r²SCAN+rVV10 predicts that the reaction HfCl4 → HfCl4* (between the inhibitors) at a full inhibitor layer of pinacolborane (bound by HBpin + H* → BC6H12O2* + H2; 3.3 per nm²), less one molecule per cell, on amorphous HfO2 with 6.7 OH per nm² (1.19 nm² cell) (remark: not checked against measurements; one patch of a glass that a learned potential made; the top may be a constrained point on the way into the layer) has an apparent activation energy relative to the separated reactants of -0.58 eV and a barrier height measured from the adsorbed state of 0.00 eV.

r²SCAN+rVV10 gives the reaction HfCp(OMe)3 → Hf(OMe)3* + C5H5* (HfCp(OMe)3 = (cyclopentadienyl)trimethoxohafnium) at a full inhibitor layer of butanethiol (bound by BuSH → C4H9S* + ½ H2; 6.1 per nm²) on clean Cu(111) (1.48 nm² cell) (remark: not checked against measurements; a structure isn't fully relaxed; a surface atom is drawn up, over an unknown barrier; from a constrained structure, not a true saddle; its electronic state is in doubt) an apparent activation energy relative to the separated reactants of 4.16 eV, a barrier height measured from the adsorbed state of 4.58 eV and an inhibitor-induced shift in transition-state energy (inhibited minus uninhibited surface, each at its best site) of 4.73 eV.

rev-vdW-DF2//r²SCAN+rVV10 predicts that the reaction [C4H7O]* + Ru(tmm)(CO)3 → [C4H7O]Ru(tmm)(CO)2* + CO (Ru(tmm)(CO)3 = tricarbonyl(trimethylenemethane)ruthenium) at a full inhibitor layer of butanal (bound by butanal → C4H7O* + ½ H2; 6.1 per nm²), less one molecule per cell, on clean Co(0001) (1.47 nm² cell) (remark: not checked against measurements; a structure isn't fully relaxed; from a constrained structure, not a true saddle; the reference layer relaxed to a lower form) has an apparent activation energy relative to the separated reactants of 3.96 eV and a barrier height measured from the adsorbed state of 4.28 eV.

rev-vdW-DF2//r²SCAN+rVV10 predicts that the reaction Ru(tmm)(CO)3 → C7H5O3Ru* + H* (by C-H scission; Ru(tmm)(CO)3 = tricarbonyl(trimethylenemethane)ruthenium) at a full inhibitor layer of 1-octanethiol (bound by OctSH → C8H17S* + ½ H2; 5.7 per nm²) on clean Ru(0001) (1.57 nm² cell) (remark: not checked against measurements; from a constrained structure, not a true saddle; the inhibitors move aside, over an unknown barrier) has an apparent activation energy relative to the separated reactants of 5.35 eV, a barrier height measured from the adsorbed state of 5.61 eV and an inhibitor-induced shift in transition-state energy (inhibited minus uninhibited surface, each at its best site) of 8.39 eV.